Calculated properties

When La at a substitutional site in molybdenum (Im-3m) is calculated with PBEsol + defect scattering theory, the specific residual resistivity (dilute limit) is 5.15 μΩ cm per at.%.

We ran RPBE + defect scattering theory on a native Al interstitial in purple plague (Fm-3m) (remark: not checked against measurements; spin-orbit coupling would change it) and found that its specific residual resistivity (dilute limit) is 2.01 μΩ cm per at.%.

When Al on W's site in W (Im-3m) is calculated with PBEsol + defect scattering theory (remark: spin-orbit coupling would change it), the specific residual resistivity (dilute limit) is 6.63 μΩ cm per at.%.

We ran PBEsol + defect scattering theory on a P dopant on a Si site in platinum silicide (Pnma) (remark: not checked against measurements; the crystal distorts easily, so it may depend on the cell) and found that its Tr(Δρ_0)/(3c) (c → 0) is 8.61 μΩ cm per at.%, its specific residual resistivity along the a axis (dilute limit) is 9.13 μΩ cm per at.%, its Δρ_0,b/c in the dilute limit is 7.46 μΩ cm per at.% and its c-axis residual resistivity per atomic percent in the dilute limit is 9.24 μΩ cm per at.%.

We ran RPBE + defect scattering theory on antisite Si on the Pt sublattice in diplatinum silicide (I4/mmm) (remark: not checked against measurements; spin-orbit coupling would change it) and found that its Tr(Δρ_0)/(3c) (c → 0) is 21.1 μΩ cm per at.%.

When a Mg dopant on a Cu site in Al1 Cu1 (C2/m) (Cu 4i site having Al as its 1NN at 2.38 Å, cell setting with β = 125°) is calculated with r2SCAN + defect scattering theory (remark: not checked against measurements), the Tr(Δρ_0)/(3c) (c → 0) is 2.25 μΩ cm per at.%, the specific residual resistivity along the a axis (dilute limit) is 2.46 μΩ cm per at.%, the Δρ_0,b/c in the dilute limit is 2.14 μΩ cm per at.% and the c-axis residual resistivity per atomic percent in the dilute limit is 2.03 μΩ cm per at.%.

When C substituting for V in an off-center position in vanadium disilicide (P6222) is calculated with r2SCAN + defect scattering theory (remark: not checked against measurements; only the initial slope, as a whole at.% may add far less), the Tr(Δρ_0)/(3c) (c → 0) is 70.4 μΩ cm per at.%, the specific residual resistivity along the a axis (dilute limit) is 87.9 μΩ cm per at.% and the c-axis residual resistivity per atomic percent in the dilute limit is 35.2 μΩ cm per at.%.

We ran RPBE + defect scattering theory on F in an interstitial position in copper (Fm-3m) (remark: another form has nearly the same energy) and found that its specific residual resistivity (dilute limit) is 4.04 μΩ cm per at.%.

We ran LAK + defect scattering theory on Zr on Si's site in CoSi (P213) (remark: not checked against measurements; only the initial slope, as a whole at.% may add far less) and found that its specific residual resistivity (dilute limit) is 254 μΩ cm per at.%.

When O in an interstitial position in tantalum (Im-3m) is calculated with r2SCAN + defect scattering theory, the specific residual resistivity (dilute limit) is 4.55 μΩ cm per at.%.

When Si on Al's site in IrAl (Pm-3m) is calculated with LAK + defect scattering theory (remark: not checked against measurements), the specific residual resistivity (dilute limit) is 1.18 μΩ cm per at.%.

We ran PBEsol + defect scattering theory on a vanadium dopant on a Ti site in titanium disilicide (Fddd) (a < b < c) (remark: not checked against measurements) and found that its Tr(Δρ_0)/(3c) (c → 0) is 2.70 μΩ cm per at.%.

We ran r2SCAN + defect scattering theory on a La vacancy in lanthanum disilicide (I41/amd) (remark: not checked against measurements) and found that its Tr(Δρ_0)/(3c) (c → 0) is 11.8 μΩ cm per at.%, its specific residual resistivity along the a axis (dilute limit) is 10.7 μΩ cm per at.% and its c-axis residual resistivity per atomic percent in the dilute limit is 14.0 μΩ cm per at.%.

We ran PBEsol + defect scattering theory on In on Ir's site in Ir (Fm-3m) and found that its specific residual resistivity (dilute limit) is 4.06 μΩ cm per at.%.

We ran LAK + defect scattering theory on a Ta vacancy in tantalum trialuminide (I4/mmm) (Al3Ti-type structure) (remark: not checked against measurements; only the initial slope, as a whole at.% may add far less; spin-orbit coupling would change it) and found that its Tr(Δρ_0)/(3c) (c → 0) is 85.9 μΩ cm per at.%.

When Al on Ag's site in Ag (Fm-3m) is calculated with PBEsol + defect scattering theory, the specific residual resistivity (dilute limit) is 1.78 μΩ cm per at.%.